* a-InGaZnO (In:Ga:Zn = 10:1:1), In atom (with a share of the trapped electrons; neighbours O at 2.11, 2.12 and 2.14 Å; H at 2.25 Å; nearest metal In at 2.87 Å; 1.47 Å from the defect) at an O vacancy with one H 2.3 Å away (charge -1; as H on metal; the missing O was bonded to 3 In; the metals nearest to the vacant site are In at 1.5 Å, In at 1.9 Å, In at 2.3 Å, In at 3.1 Å and In at 3.5 Å): LAK ΔSCF on r2SCAN geometries (remark: not checked against measurements; a learned potential made the glass; it may ionize in a larger cell; metals trap two of the electrons, and in HSE06 such forms are almost never as stable as charge +1; without the cell's charged background, about 0.2 eV higher per unit of positive charge) In 3d binding energy relative to the average for indium in the defect-free film -0.28 eV
* a-InGaZnO (In:Ga:Zn = 2:1:3), In atom (neighbours O at 2.10, 2.16, 2.16, 2.45 and 2.47 Å; H at 1.83 Å; nearest metal Zn at 3.03 Å; 1.83 Å from the defect) at an O vacancy holding two H (charge 0; as two H on metals; the missing O was bonded to 4 In; nearest metals In at 2.2 Å, In at 2.3 Å, In at 2.4 Å, In at 2.8 Å and Zn at 3.0 Å): r2SCAN ΔSCF (remark: not checked against measurements; a learned potential made the glass) In 3d binding energy relative to the average for indium in the defect-free film -0.11 eV
* amorphous InGaO_x (In/Ga = 3/1), In atom (neighbours O at 2.05, 2.15, 2.21, 2.25 and 2.32 Å; H at 1.94 Å; nearest metal In at 3.01 Å; 1.94 Å from the defect) at an O vacancy holding one H (charge +1; as H on metal; the missing O was bonded to 4 In; nearest metals In at 2.2 Å, In at 2.4 Å, In at 2.6 Å, In at 2.7 Å and Ga at 2.9 Å): r2SCAN ΔSCF (remark: not checked against measurements; a learned potential made the glass; without the cell's charged background, about 0.2 eV higher per unit of positive charge) In 3d binding energy relative to the average for indium in the defect-free film -0.06 eV
* amorphous InGaZnO4 of low density (4.75 g/cm³), metal with a share of the trapped electrons at an O vacancy holding one H (charge -1; with two electrons trapped on metals): LAK ΔSCF on r2SCAN geometries (remark: not checked against measurements; a learned potential made the glass; without the cell's charged background, about 0.2 eV higher per unit of positive charge; most sites may ionize in a larger cell; some sites aren't minima in HSE06; some sites include a lasting rearrangement of the glass; most sites are probably less stable than at charge +1) In 3d ⟨ΔEb⟩ over 30 In sites (zero at the mean In binding energy of the film without defects) -0.56 eV, In 3d BE shift vs. the defect-free film's In mean (lowest of 30 In sites) -1.24 eV, In 3d core-level binding energy shift relative to the In average in the defect-free film (maximum over 30 sites where the atom is In) 0.21 eV, mean shift in In 3d core-electron binding energy (ΔCEBE) across the 10 sites whose first coordination shell is 3 O, measured from the In average in the defect-free film -0.58 eV
* a-InGaZnO (In:Ga:Zn = 1:2:1), In atom (with a share of the trapped electrons; neighbours O at 2.15, 2.17, 2.25 and 2.30 Å; nearest metal Ga at 2.76 Å; 2.13 Å from the defect) at an O vacancy with one H 3.9 Å away (charge -1; as H on metal; the missing O was bonded to 2 Ga and 1 Zn; the metals nearest to the vacant site are Ga at 1.3 Å, Ga at 2.1 Å, In at 2.1 Å, Ga at 3.3 Å and Ga at 3.4 Å): HSE06 ΔSCF on r2SCAN geometries (remark: not checked against measurements; a learned potential made the glass; metals trap two of the electrons, and in HSE06 such forms are almost never as stable as charge +1; without the cell's charged background, about 0.2 eV higher per unit of positive charge) In 3d binding energy relative to the average for indium in the defect-free film -0.40 eV
* amorphous InGaO_x (In/Ga = 2/1), In atom (neighbours O at 2.08, 2.10, 2.13, 2.19, 2.35 and 2.36 Å; nearest metal Ga at 3.16 Å), defect-free, quenched sample 4: r2SCAN ΔSCF (remark: not checked against measurements; a learned potential made the glass) In 3d binding energy relative to the average for indium in the defect-free film -0.25 eV
* amorphous In-Ga-Zn oxide (In:Ga:Zn = 3:2:1), In atom (with a share of the trapped electrons; neighbours O at 2.12, 2.24, 2.25, 2.34 and 2.36 Å; nearest metal In at 2.87 Å; 3.97 Å from the defect) at interstitial H (charge -1; as a hydroxyl; nearest metals Ga at 2.3 Å, Zn at 2.6 Å, In at 2.7 Å, Ga at 2.7 Å and Ga at 3.0 Å): HSE06 ΔSCF on r2SCAN geometries (remark: not checked against measurements; a learned potential made the glass; it may ionize in a larger cell; metals trap two of the electrons, and in HSE06 such forms are almost never as stable as charge +1; without the cell's charged background, about 0.2 eV higher per unit of positive charge) In 3d binding energy relative to the average for indium in the defect-free film -0.63 eV
* a-InGaZnO (In:Ga:Zn = 2:3:1), In atom (with a share of the trapped electrons; neighbours O at 2.05, 2.13 and 2.18 Å; nearest metal Ga at 2.58 Å; 2.48 Å from the defect) at an O vacancy holding one H (charge -1; as H on metal; the missing O was bonded to 3 In; nearest metals In at 1.8 Å, In at 2.3 Å, In at 2.5 Å, Zn at 2.9 Å and Ga at 3.0 Å): HSE06 ΔSCF on r2SCAN geometries (remark: not checked against measurements; a learned potential made the glass; metals trap two of the electrons, and in HSE06 such forms are almost never as stable as charge +1; without the cell's charged background, about 0.2 eV higher per unit of positive charge) In 3d binding energy relative to the average for indium in the defect-free film -0.51 eV
* amorphous In-Zn oxide (In:Zn = 2:1), In atom (neighbours O at 2.11, 2.20, 2.20 and 2.23 Å; H at 1.80 Å; nearest metal In at 3.14 Å; 1.8 Å from the defect) at an O vacancy holding one H (charge +1; as H on metal; the missing O was bonded to 3 In and 1 Zn; nearest metals In at 2.3 Å, In at 2.4 Å, In at 2.4 Å, Zn at 2.7 Å and In at 2.9 Å): LAK ΔSCF on r2SCAN geometries (remark: not checked against measurements; a learned potential made the glass; the structure isn't a minimum in HSE06; includes a lasting rearrangement of the glass; without the cell's charged background, about 0.2 eV higher per unit of positive charge) In 3d binding energy relative to the average for indium in the defect-free film 0.17 eV
* a-InGaZnO (In:Ga:Zn = 4:1:1), random atom, defect-free: HSE06 ΔSCF on r2SCAN geometries (remark: not checked against measurements; a learned potential made the glass) avg. ΔBE(In 3d) (14 sites, vs. mean In BE of the defect-free film) 0.06 eV, In 3d chemical shift with respect to the average In 3d binding energy in the defect-free film, lowest of 14 sites -0.50 eV, In 3d core-level binding energy shift relative to the In average in the defect-free film (maximum over 14 sites) 0.64 eV, site-to-site variation (1σ) in the In 3d core-level shift across 14 sites 0.27 eV, mean shift in In 3d core-electron binding energy (ΔCEBE) across the 5 sites whose first coordination shell is 5 O, measured from the In average in the defect-free film 0.12 eV, mean shift in In 3d core-electron binding energy (ΔCEBE) across the 7 sites whose first coordination shell is 6 O, measured from the In average in the defect-free film -0.01 eV
* amorphous In2O3 capped with amorphous HfO2, In atom (bonded to 5 O at 2.07 to 2.24 Å; 3.1 Å from the defect's centre; 3.3 Å into the amorphous In2O3 from the interface) at an O vacancy with added N (charge +4; spin moment 1 μB; 0.3 Å into the amorphous In2O3 from the interface) in a stack: r2SCAN ΔSCF on HSE06 geometries (remark: atoms' shifts narrowly missed their lab check; one small model of the interface; the mean of any spin-split line; includes a wider rearrangement of the stack; atoms move off their sites) core-level shift (CLS) of In 3d from its mean binding energy inside the pristine (defect-free) amorphous In2O3 0.38 eV